Computed values

Compound; Symmetry; Case; Theory; Remark; Result
rhombohedral Ga2CS; No. 160; -; AM05; -; lowest optical phonon frequency at Γ (imaginary shown as negative) 98.37 cm-1
olivine CdLiPO4; -; [100] axis strained uniaxially by -1.5%; DFT-PBE; -; theoretical VBM–CBM gap 3.5 eV
MgZnSnO4; Imma; -; SevenNet-0 (machine-learned potential); -; "VRH shear modulus G 48.80 GPa; VRH Young's modulus 130.6 GPa"
orthorhombic silver nickel vanadium oxide (AgNiVO4); No. 62; -; DFT-r2SCAN; -; magnetic moment 0.0 μB per atom
orthorhombic In5P2As2Sb; No. 44; -1.5% equibiaxial strain in (001); DFT-PBE; -; "unit-cell edge length a 4.307 angstrom; b lattice parameter 21.59 angstrom; unit-cell parameter c 6.260 angstrom; ρ 5.178 g/cm3; average nearest-neighbour interatomic distance 2.626 angstrom; minimum distance from P to its nearest neighbors 2.576 angstrom"
KZn4As3; P4/mmm; -; DFT-PBEsol; without LO-TO splitting; ω_max(Γ) 228 cm-1
Pb2TeS; P4/mmm; -; DFT-PBE; -; bulk elastic modulus 44 GPa
tetragonal lead copper cadmium oxide (Pb2CuCdO4); No. 123; -; DFT-r2SCAN; -; cell volume per atom 16 Å^3/atom
trigonal PbGe2SnTe5; No. 156; under an applied pressure of 0.5 GPa; r²SCAN+rVV10; -; cell volume per atom 30 Å^3/atom
GeBi2Te4; -; nanosheet, +3% equibiaxial in-plane strain; DFT-PBE; doubtful; electron affinity χ 4.7 eV
trigonal hafnium titanium tantalum nitride (HfTiTaN3); No. 156; -; DFT (LDA); -; cell volume per atom 10 Å^3/atom
rhombohedral Zn2STe; No. 160; -; DFT-PBEsol; -; bulk elastic modulus 60 GPa
orthorhombic intermetallic Fe2CoPt2Ni3; No. 25; -; PW91; -; magnetic moment 1.3 μB per atom
monoclinic tin zinc oxide (Sn2ZnO3); No. 12; -; WC; -; orientationally averaged effective hole mass (harmonic average) 0.802 m_0
tetragonal niobium oxide (NbO2); No. 141; -; DFT (LDA); -; density of states N(E) averaged over approximately EF ± 0.2 eV 0.242 states/eV per atom
H2MnO2; -; nanosheet, +1% equibiaxial in-plane strain; PW91; -; magnetic moment 1.0 μB per atom